Calculated properties

According to SevenNet-l3i5 (machine-learned potential), SnGeO4 (Cmmm) (+3% biaxial strain in the (001) plane, other dimensions held) has a strain energy per atom of 21.36 meV/atom and a mean biaxial stress (tension positive) of 9.272 GPa.
According to revPBE, SiSn (F-43m) (+2% uniaxial strain along [111]) has a strain energy per atom of 3.619 meV/atom and a uniaxial stress σ (positive in tension) of 1.995 GPa.
At the SevenNet-0 (machine-learned potential) level, Si5CGe4 (R3m) (+3% biaxial strain in the (0001) plane) shows a strain energy per atom of 9.975 meV/atom and a mean biaxial stress (tension positive) of 2.780 GPa.
According to PBE+D3(BJ), InGaS2 (P-6m2) (+1.5% biaxial strain in the (0001) plane) has a strain energy per atom of 3.177 meV/atom and a mean biaxial stress (tension positive) of 1.540 GPa.
According to GGA-PBEsol, ReMoO6 (P4mm) (+2% uniaxial strain along [100]) (remark: doubtful) has a strain energy per atom of 3.529 meV/atom.
According to MACE-MPA-0 (machine-learned potential), orthorhombic tridymite (silicon(IV) oxide) (C2221) (+3.38% shear strain between [001] and [010]) has a strain energy per atom of 2.056 meV/atom and a tangential stress of 1.213 GPa.
At the SevenNet-l3i5 (machine-learned potential) level, Zr2TaNb2N5 (Imm2) (+3% uniaxial strain along [100], other dimensions held) shows a strain energy per atom of 11.65 meV/atom and a uniaxial stress σ (positive in tension) of 10.67 GPa.
At the PBE+D3(BJ) level, WSSe (P-6m2) (+0.8% biaxial strain in the (0001) plane) shows a strain energy per atom of 1.788 meV/atom and a mean biaxial stress (tension positive) of 2.083 GPa.
According to LDA, InSbSe3 (R3m) (-0.75% biaxial strain in the (0001) plane) has a strain energy per atom of 0.882 meV/atom and a mean biaxial stress (tension positive) of -0.747 GPa.
According to GGA-PBE, Al3As2Sb (P3m1) (-4.5% biaxial strain in the (11-20) plane, other dimensions held) has a strain energy per atom of 52.08 meV/atom and a mean biaxial stress (tension positive) of -7.846 GPa.
According to PET-MAD-S 1.6+D3(BJ) (machine-learned potential), tetragonal SrHfO3 (I4/mcm) (-1.6% biaxial strain in the (001) plane) has a strain energy per atom of 6.969 meV/atom and a mean biaxial stress (tension positive) of -5.250 GPa.
According to rigid-ion Morse (force field), MgZnO2 (Pm) (+1% biaxial strain in the (010) plane) has a strain energy per atom of 1.045 meV/atom and a mean biaxial stress (tension positive) of 1.448 GPa.
According to MACE-MPA-0 (machine-learned potential), ZnSe (R3m) (+1.5% biaxial strain in the (0001) plane, other dimensions held) has a strain energy per atom of 4.516 meV/atom and a mean biaxial stress (tension positive) of 1.956 GPa.
According to PBE+D3, zinc-blende boron monophosphide (-1% uniaxial strain along [111]) has a strain energy per atom of 1.459 meV/atom and a uniaxial stress σ (positive in tension) of -3.965 GPa.
At the SevenNet-l3i5 (machine-learned potential) level, TaW4C5 (P-6m2) (+3% biaxial strain in the (0001) plane) shows a strain energy per atom of 40.59 meV/atom and a mean biaxial stress (tension positive) of 18.95 GPa.
According to EAM (force field), TiTaAl2 (P3m1) (+2.4% biaxial strain in the (0001) plane) (remark: doubtful: it relaxed to a cell whose proportions differ from the given one's by over 8%) has a strain energy per atom of 9.604 meV/atom and a mean biaxial stress (tension positive) of 3.308 GPa.